At the r²SCAN level, SrPd2In3 (Cmcm) shows a N_4d(EF) of Sr in states/(eV·Sr atom) of 0.43, a N_4d(EF) of Pd in states/(eV·Pd atom) of 0.27, a N_5s(EF) of In in states/(eV·In atom) of 0.051 and a N_5p(EF) of In in states/(eV·In atom) of 0.43.

According to r²SCAN, Ti3GeO (Cmcm) has a ρλ along the worst axis of 30.7 ×10⁻¹⁶ Ω m².

At the r2SCAN shifted to the HSE06 gap + SOC level, cubic Hg1 Rb1 Te1 Tl1 (F4̄3m, No. 216) shows an absorption coefficient at 589 nm from direct transitions of 30 per μm and an ideal PCE at 0.5 μm absorber thickness (direct transitions only) of 32.7 %.

At the r²SCAN level, monoclinic Na5 Sn3 Tl1 (P2₁/c, No. 14) shows a mean Bader atomic volume of sodium of 12.1 Å³, a mean Bader atomic volume of thallium of 49.9 Å³ and a mean Bader atomic volume of tin of 53.9 Å³.